First-principles data

- Sr/Zr co-doped CaTiO<sub>3</sub> perovskite (2 Sr replacing Ca and 2 Zr replacing Ti per 8 f.u.), single SQS cell, no applied stress, Cc space group: PBEsol (remark: not checked against measurements) highest Γ-point optical phonon frequency (40-atom cell, without LO-TO splitting) 806 1/cm